KNbO3 in P4mm by HSE06 → calculated E_g 2.91 eV
BiKTe2 in R-3m by HSE06 → calculated E_g 1.62 eV
AlBaHSi in P-3m1 by HSE06 → calculated E_g 0.48 eV
NaZnPO4 in Cmcm by PBEsol → calculated E_g 3.25 eV
NiP2Rb2 in Cmcm by HSE06 → calculated E_g 1.91 eV
Fe4LaNaP4 in P4/mmm by r²SCAN+rVV10 → calculated E_g 0.00 eV
BaPbF4 in P21/m, no spin by PBE0 → calculated E_g 6.99 eV
Al3Bi4I13 in Cm by HSE06 → calculated E_g 1.78 eV
ZnBeS2 in Cm by HSE06 → calculated E_g 4.61 eV
Na2ZnS2 in Ibam by r²SCANh → calculated E_g 3.71 eV
LiNi2O4 in Fd-3m by r²SCANh → calculated E_g 0.00 eV
Fe5La2Ni12 in R-3m by r2SCAN → calculated E_g 0.00 eV
Mg4SSb2 in R3m by HSE06 → calculated E_g 1.01 eV
AsGeV in P21/m, nonmagnetic calculation by r2SCAN → calculated E_g 0.00 eV
KTaO3 in R-3 by HSE06 → calculated E_g 6.20 eV; vs experiment: KTaO3 (perovskite, Pm-3m): band gap 3.5 eV
CLi5Se2 in C2/m by HSE06 → calculated E_g 3.53 eV